Computed values

Compound  System  Method  Remark  Free-surface segregation energy from its most stable form, off the lattice sites beside an empty Cu site, in bulk CuAl2 (negative if bound) (solute at its most stable site on either fracture surface) [eV]
S at a Cu site of the [001] Σ5 (310) symmetric tilt grain boundary in θ-CuAl2  area per solute atom of 0.91 nm²  r2SCAN  not checked against measurements  -2.51